Calculated properties

transition-state theory on HSE06-D3(BJ)//r2SCAN+rVV10 run on pristine wurtzite ZnO(10-10), reaction N2H4 → NHNH2* + H* (dissociative adsorption), 1.34 nm² surface cell (remark: r2SCAN+rVV10 missed its lab check on barriers; a lower path may exist) finished: log10 of the rate constant of crossing the barrier in s⁻¹ (from the adsorbed state, 100 °C) = 5.4, log10 of the rate constant of crossing the barrier in s⁻¹ (from the adsorbed state, 200 °C) = 7.0, log10 of the rate constant of crossing the barrier in s⁻¹ (from the adsorbed state, 300 °C) = 8.1, log10 of the rate constant of crossing the barrier in s⁻¹ (from the adsorbed state, 400 °C) = 8.9